First-principles data

A surface Si atom (bonded to 3 N, and to C of the adsorbate; 0.5 Å above the adsorbate-free surface's top heavy atom) beside reacted ZnEt2 (split into C2H5Zn (on N) and C2H5 (on Si)) on clean β-Si3N4(10-10) surface (areal coverage of 0.76 per square nanometer) was studied in r²SCAN+rVV10 (remark: other products may be lower), where its shortest bond length Si-N equals 1.71 Å, its longest bond length Si-N equals 1.77 Å and its bond length Si-C (to the adsorbate) equals 1.85 Å.
Within LDA on r²SCAN+rVV10 geometries, a nonpolar o-phase (Pbcn) Hf0.5Zr0.5O2 (110) film with 4 layers of metal ions and vacuum on both sides (2 H2O adsorbed on each side of the slab per 39 Å² cell, Hf and Zr on alternating planes, indexed to a 5.0 × 5.7 × 5.2 Å bulk cell) (remark: not checked against measurements) is found to have an energy relative to the bulk monoclinic (P21/c) phase and free H2O at 0 K of 141.8 meV per cation and an energy of the crystal that it was cut from relative to the bulk monoclinic (P21/c) phase of 194.3 meV per cation.